DFT results

We ran DFT-HSE06 on Mg3O6W (#146) and found that its atomic volume is 10.5 A^3/atom.

When CoCu11O16RbSr3 (#8) is calculated with DFT-HSE06, the heat of formation is -1.18 eV/atom.